DFT results

compound  case  functional  remark  energy of the transition state less that on the clean surface, both relative to the gas [eV]
reaction Rh(acac)(cod)* → Rh(acac)* + cod* on Rh(111) precovered with 4.5 C2H5 per nm²  1.57 nm² cell, acac: acetylacetonate, cod: 1,5-cyclooctadiene  rev-vdW-DF2  this method missed its lab check on clean surfaces' barriers; the clean surface's value is doubtful; it binds differently on the clean surface  2.85
surface reaction HCOOH(ads) → HCO(ads) + OH(ads) on C6H6-covered Mo(321) (1.2 C6H6 per nm²)  surface cell area 1.67 nm²  r²SCAN+rVV10//rev-vdW-DF2  the same calculation in rev-vdW-DF2 missed its lab check on clean surfaces' barriers; the clean surface's cell may differ in width  -0.02
reaction Ru(CH2CHCHCH2)(PhEt)* + O* → Ru(PhEt)* + CH2CHCHCH2O* on Ru(0001) precovered with 7.5 O per nm²  1.59 nm² cell, PhEt: ethylbenzene  rev-vdW-DF2  this method missed its lab check on clean surfaces' barriers; the barrier may be far too high, as the path may not begin at the reactant's lowest pose; the clean surface was searched harder than the layer; only an estimate, as no saddle converged; the clean surface's cell may differ in width; the clean surface's value is doubtful; it binds differently on the clean surface  1.79
reaction Ir(EtCp)(chd)* → Ir(EtCp)* + chd* on Ir(211) precovered with 7.7 NH per nm²  1.82 nm² cell, chd: 1,3-cyclohexadiene  optB88-vdW//rev-vdW-DF2  the same calculation in rev-vdW-DF2 missed its lab check on clean surfaces' barriers; the barrier may be too high, as the path starts above the reactants' lowest state; it binds differently on the clean surface; the clean surface's value is doubtful  3.34